formula & symmetry & system & functional & remark & result \\
\hline
Cd$_6$HgS$_5$Se$_2$ & R3m & neutral sulfur-site vacancy (site 2 of 5), 42-atom supercell, referenced to the pure elements & vdW-DF3-opt1 & doubtful: it includes the strain energy of another functional's geometry & defect formation enthalpy ΔH$_f$ 2.93 eV \\
Ti2W & I4/mmm & - & HSE06 & - & DOS within ~0.2 eV of E$_F$ 1.184 states/eV per atom; ⟨v$_F$⟩ 3.396 10⁵ m/s \\
Cu$_2$GaBSe$_2$S$_2$ & Ama2 & - & PET-MAD-S 1.6 (machine-learned potential) & - & ΔH$_f$ -0.44 eV per atom \\
Y$_2$Te$_3$ (yttrium sesquitelluride) & Fddd & (010) surface, film 12.1 angstroms in thickness & AM05 & - & ionisation energy 4.83 eV \\